Computed values

With MS1, we obtain for tetragonal CeC<sub>2</sub> (I4/mmm, #139) (remark: doubtful: the average over energy may be far from the value at the Fermi level itself, and can even change the other way) an electronic DOS in a window of about ±0.2 eV centered on the Fermi energy of 1.252 states/eV per atom.

Calculations on a (101) slab of CuSO<sub>4</sub> (P-42c, #112) (film 7.9 angstroms in thickness) with PBEsol (remark: doubtful: the run may have ended in a false, metastable or unconverged electronic or spin state) yield an electronic DOS in a window of about ±0.2 eV centered on the Fermi energy of 0.423 states/eV per atom and a spin polarisation in the vicinity of the Fermi level of -3.24 %.

Calculations on TiVMo<sub>2</sub>N<sub>4</sub> (P-6m2, #187) with TM yield an electronic DOS in a window of about ±0.2 eV centered on the Fermi energy of 0.406 states/eV per atom.

Calculations on a film, in (010) orientation, of Ga<sub>2</sub>PSb (~7 Å thick ({11-20} of the parent hexagonal lattice), outermost Ga replaced by Al) with PBEsol (remark: doubtful) yield an electronic DOS in a window of about ±0.2 eV centered on the Fermi energy of 0.401 states/eV per atom.

With r2SCAN, we obtain for the (11-20) surface of Ni2CuAl2 (R3m) (6.7 Å film) an electronic DOS in a window of about ±0.2 eV centered on the Fermi energy of 0.615 states/eV per atom.

With r2SCAN+rVV10, we obtain for the (11-20) surface of HfCu2 (P6/mmm) (8.4 Å film) (remark: doubtful) an electronic DOS in a window of about ±0.2 eV centered on the Fermi energy of 0.718 states/eV per atom.

With LDA, we obtain for the (100) surface of ScZr2Ni2 (P4/mbm) (3.6 Å film) an electronic DOS in a window of about ±0.2 eV centered on the Fermi energy of 1.458 states/eV per atom.

Calculations on a (100) slab of SrCuMnGe<sub>2</sub> (I-4m2, #119) (film 6.3 angstroms in thickness) with HISS yield an electronic DOS in a window of about ±0.2 eV centered on the Fermi energy of 0.242 states/eV per atom and a maximum atom-resolved spin moment of 4.202 μ_B.

With r2SCAN+SOC, we obtain for the (001) surface of Hf2IrPd (Cmcm) (8.6 Å film) an electronic DOS in a window of about ±0.2 eV centered on the Fermi energy of 0.657 states/eV per atom.

Calculations on a (010) slab of CrPdAs (Pnma, #62) (film 5.7 angstroms in thickness) with mBEEF yield an electronic DOS in a window of about ±0.2 eV centered on the Fermi energy of 0.634 states/eV per atom, a spin polarisation in the vicinity of the Fermi level of 4.76 % and a maximum atom-resolved spin moment of 3.832 μ_B.

With PBEsol, we obtain for a (0001) slab of Ag<sub>2</sub>Al<sub>3</sub> (R-3m, #166) (film 10.8 angstroms in thickness) an electronic DOS in a window of about ±0.2 eV centered on the Fermi energy of 0.421 states/eV per atom.

Calculations on a film, in (001) orientation, of Au<sub>5</sub>Ag<sub>6</sub>Ga (thickness ≈ 12 Å, indexed as {110} in the underlying tetragonal cell, Li substituted for the outermost Ag) with BEEF-vdW (remark: doubtful) yield an electronic DOS in a window of about ±0.2 eV centered on the Fermi energy of 0.312 states/eV per atom.

With vdW-DF3-opt1, we obtain for a nanosheet of WSnS<sub>4</sub> (Pmmn, #59) (number of layers: 2) an electronic DOS in a window of about ±0.2 eV centered on the Fermi energy of 0.340 states/eV per atom.

Calculations on a (11-20) slab of Ti<sub>2</sub>TaMo<sub>3</sub> (P3m1, #156) (film 6.8 angstroms in thickness) with HSE06 yield an electronic DOS in a window of about ±0.2 eV centered on the Fermi energy of 0.739 states/eV per atom.

Calculations on a (110) slab of Fe<sub>2</sub>Ni<sub>3</sub>Cu (P4/mmm, #123) (film 3.5 angstroms in thickness) with r2SCAN yield an electronic DOS in a window of about ±0.2 eV centered on the Fermi energy of 0.763 states/eV per atom, a spin polarisation in the vicinity of the Fermi level of -63.91 % and a maximum atom-resolved spin moment of 3.330 μ_B.

With PBEsol, we obtain for a (11-20) slab of CoNiCu<sub>2</sub> (R-3m, #166) (film 4.9 angstroms in thickness) an electronic DOS in a window of about ±0.2 eV centered on the Fermi energy of 1.051 states/eV per atom, a spin polarisation in the vicinity of the Fermi level of -61.67 % and a maximum atom-resolved spin moment of 1.870 μ_B.

Calculations on the (10-10) surface of V2W (P63/mmc) (12.7 Å film) with HSE06 yield an electronic DOS in a window of about ±0.2 eV centered on the Fermi energy of 0.599 states/eV per atom.

With r2SCAN, we obtain for a (0001) slab of Pd<sub>3</sub>AuBi<sub>2</sub>Sb<sub>6</sub> (R-3, #148) (film 7.4 angstroms in thickness) (remark: doubtful) an electronic DOS in a window of about ±0.2 eV centered on the Fermi energy of 0.271 states/eV per atom.

Calculations on Mg2Pd4In3 (P-3m1) with HSE06 yield an electronic DOS in a window of about ±0.2 eV centered on the Fermi energy of 0.311 states/eV per atom.

Calculations on a (0001) slab of MoRu<sub>2</sub> (P6<sub>3</sub>/mmc, #194) (film 19.6 angstroms in thickness) with r2SCAN yield an electronic DOS in a window of about ±0.2 eV centered on the Fermi energy of 0.998 states/eV per atom.

With r2SCAN, we obtain for a (010) film of Ru2Si (about 8 Å thick, with Co for the outermost Ru) an electronic DOS in a window of about ±0.2 eV centered on the Fermi energy of 0.617 states/eV per atom, a spin polarisation in the vicinity of the Fermi level of -17.41 % and a maximum atom-resolved spin moment of 1.770 μ_B.

With r2SCAN+SOC, we obtain for a (110) slab of Ti<sub>3</sub>Ge (Cmcm, #63) (film 10.0 angstroms in thickness) an electronic DOS in a window of about ±0.2 eV centered on the Fermi energy of 0.946 states/eV per atom.

With PBEsol, we obtain for a (100) slab of TaRhSi (Pnma, #62) (film 9.5 angstroms in thickness) an electronic DOS in a window of about ±0.2 eV centered on the Fermi energy of 0.419 states/eV per atom.

Calculations on the (100) surface of LaRuGe3 (I4mm) (4.4 Å film) with BLYP yield an electronic DOS in a window of about ±0.2 eV centered on the Fermi energy of 0.564 states/eV per atom.